compound	space group	case	theory	remark	result
clean silicon(001)-2×1 with its top two layers of germanium	-	reaction SiH4(g) → SiH3* + H* (dissociative adsorption) at the two atoms of one dimer (bare Ge and bare Ge), A = 2.36 nm² per surface cell	transition-state theory on r2SCAN+rVV10	this method missed its lab check on barriers	log10 of the rate constant of crossing the barrier in s⁻¹ (from the adsorbed state, 800 °C) 9.1
bare W(110) surface	-	C atom (bonded to H and 2 C, and to 2 W of the surface; C-C 1.46 to 1.47 Å, C-surface W 2.43 to 2.45 Å; one of 2 alike) of intact adsorbed PhSH, surface concentration Γ = 0.88 nm⁻²	r2SCAN on r2SCAN+rVV10 geometries	at best metastable, as a reacted form is lower	Bader charge of C (ground state) -0.29 e; Bader charge of C (with the core hole, counting its charge) -1.21 e; adsorbate's gain of Bader electrons with the core hole (which overstates the charge transfer) 0.84; range of the initial-state C 1s shifts over the like atoms (highest less lowest) 0.20 eV
gaseous GaClBr	-	name: bromochlorogallium	ωB97M-V without VV10//ωB97X-D3(BJ)	not checked against measurements	mean static electronic polarizability 10.3 Å³
the gas-phase reaction AlH2(SH) → AlH + H2S	-	-	transition-state theory on ωB97M(2)//PBE0-D3(BJ)	not checked against measurements	log10 of the high-pressure rate constant in s⁻¹ (200 °C) -18.6; log10 of the high-pressure rate constant in s⁻¹ (300 °C) -13.0; log10 of the high-pressure rate constant in s⁻¹ (400 °C) -9.0
methylated amorphous SiO2 (a model of SiOCH), with 2.8 Si-CH3 and 1.4 OH per nm²	-	reaction O-[C3H9Si]* + RuCp2 → O-Ru(C5H5)* + [C3H9Si]C5H5 (RuCp2 = bis(cyclopentadienyl)ruthenium) at a full inhibitor layer of (dimethylamino)trimethylsilane (bound by SiMe3(NMe2) + H* → SiC3H9* + C2H7N; 0.7 per nm²), 1.45 nm² cell, gas at 10 Pa	transition-state theory on r2SCAN+rVV10	not checked against measurements; a higher saddle may lie on the way; from a constrained structure, not a true saddle; one patch of a glass that a learned potential made; the slab may have a lower form; with estimated vibrations	log10 of the prefactor of the reaction from the adsorbed state in s⁻¹ (250 °C) 12.0; log10 of the rate constant of the reaction from the adsorbed state in s⁻¹ (250 °C) -21.4
clean (100) surface of TiN	-	reaction [C2H2N3]* + Ru(tmm)(CO)3 → [C2H2N3]Ru(tmm)(CO)2* + CO (Ru(tmm)(CO)3 = tricarbonyl(trimethylenemethane)ruthenium) at a full inhibitor layer of 1,2,4-triazole (bound by triazole → C2H2N3* + ½ H2; 5.6 per nm²), cell footprint 1.78 nm², gas pressure set to 10 Pa	transition-state theory on r2SCAN+rVV10	not checked against measurements; its electronic state is in doubt; with estimated vibrations	log10 of the net rate per site in s⁻¹, ignoring competing reactions (150 °C) -10.3; log10 of the net rate per site in s⁻¹, ignoring competing reactions (250 °C) -8.8; log10 of the net rate per site in s⁻¹, ignoring competing reactions (350 °C) -7.7
CH2CCH2(ads) → CH2CCH(ads) + H(ads) on RhAl(110) with mixed Al/Rh termination	-	-	harmonic transition-state theory on RPBE//rev-vdW-DF2	-	log10 of the forward rate constant in s⁻¹ (200 °C) 6.6; log10 of the forward rate constant in s⁻¹ (300 °C) 7.9; log10 of the forward rate constant in s⁻¹ (400 °C) 8.7; log10 of the backward rate constant in s⁻¹ (300 °C, per site at unit coverages) 4.4; log10 of the reaction probability per collision from the gas (300 °C) -4.6
gaseous GaCl2(OCH2CF3)	-	name: dichloro(2,2,2-trifluoroethoxo)gallium	binary-encounter-Bethe (BEB) theory on Hartree-Fock orbitals with an ωB97M-V threshold	not checked against measurements	total electron-impact ionization cross section at 12 eV 0.0873 Å²; total electron-impact ionization cross section at 15 eV 1.02 Å²; total electron-impact ionization cross section at 20 eV 3.61 Å²; total electron-impact ionization cross section at 30 eV 8.33 Å²; total electron-impact ionization cross section at 50 eV 13.2 Å²; total electron-impact ionization cross section at 70 eV 14.9 Å²
the gas-phase ligand exchange SiCl(CH3)3 + AlH3 → SiH(CH3)3 + AlH2Cl	-	-	PW6B95-D3(BJ)//ωB97X-D3(BJ)	not checked against measurements	reaction enthalpy at 298 K -49.9 kJ/mol
electron-impact fragmentation of NbO(NH2)2 gas into the cation Nb(NH2)2⁺ and the atomic anion O⁻	-	-	PBE0-D3(BJ)//ωB97X-D3(BJ)	not checked against measurements	thermochemical threshold energy at 0 K 12.55 eV
hydroxyl-covered monoclinic HfO2(-111) with OH densities of 2.3 nm⁻² (terminal) and 2.3 nm⁻² (bridging)	-	surface Hf atom (bonded to 6 O, and to Cl of the adsorbate; 1.7 Å below the adsorbate-free surface's top heavy atom) beside the adsorbed product of the step O-H* + O-HfCl3* → (O)2HfCl2* + HCl (earlier: HfCl4 binds at O-H and loses Cl as HCl), surface concentration Γ = 0.76 nm⁻²	r2SCAN ΔSCF on r2SCAN+rVV10 geometries	its lab check passed, but had no case like this; its calibration, in a metal, may not carry over; the product may have lower forms; less sure for a transition metal in a compound	core-level Hf 4f7/2 binding energy (from the vacuum level of the adsorbate-free surface, calibrated to one measured line) 21.68 eV
CoAl (cobalt monoaluminide)	Pm-3m	freestanding 0.66-nm-diameter nanowire oriented along the [110] direction, 12 atoms/cell, cell formula Al6Co6	r2SCAN on rescaled PBEsol geometries	-	largest atomic magnetic moment 1.59 μB; lowest atomic magnetic moment (negative if opposed to the largest) -0.08 μB; net sum of the atomic magnetic moments (per 12-atom cell) 6.45 μB